{"compound": "Co3AuSn2 intermetallic", "space_group": "P-3m1, trigonal", "method": "LDA", "D(E) averaged from about 0.2 eV below to about 0.2 eV above E_F [states/eV per atom]": 0.927, "spin polarisation of the electronic states near the Fermi level [%]": -14.31, "maximum spin magnetic moment on a single atom [μB]": 0.535}
{"compound": "magnesium lanthanum ruthenium germanide (MgLaRu2Ge2)", "space_group": "P4mm, tetragonal", "system": "neutral Ge-on-Mg antisite, 24 atoms per supercell", "method": "optB88-vdW", "D(E) averaged from about 0.4 eV below to about 0.4 eV above E_F [states/eV per atom]": 0.465}
{"compound": "AgCu3 intermetallic", "space_group": "P4/mmm, tetragonal", "system": "(110) surface, 9.5 Å slab", "method": "HSE06", "D(E) averaged from about 0.2 eV below to about 0.2 eV above E_F [states/eV per atom]": 0.200}
{"compound": "CsRbHgSn intermetallic", "space_group": "Amm2, orthorhombic", "system": "neutral Cs-on-Rb antisite, 32-atom cell, chemical potentials of the pure elements", "method": "LDA", "remark": "doubtful: it includes the strain energy of another functional's geometry", "defect formation energy [eV]": -0.15}
{"compound": "Sb1 Si2 Te3 Y6", "space_group": "P-1, triclinic", "system": "Ga-for-Si substitution, 1 out of 6", "method": "r²SCAN", "D(E) averaged from about 0.4 eV below to about 0.4 eV above E_F [states/eV per atom]": 0.227}
{"compound": "rock-salt GaN", "system": "Br-for-N substitution, 1 out of 27", "method": "SevenNet-0 (machine-learned potential)", "ΔE_sub [eV]": 4.53}
{"compound": "In6Sn7 intermetallic", "space_group": "R-3m, rhombohedral", "system": "(0001) surface, 10.1 Å slab", "method": "r²SCAN", "remark": "doubtful: it includes the strain energy of another functional's geometry", "γ_surf [J/m²]": 0.37}
{"compound": "ScHfAu4 intermetallic", "space_group": "P4/mmm, tetragonal", "method": "PBEsol", "heat of formation [eV atom⁻¹]": -0.75}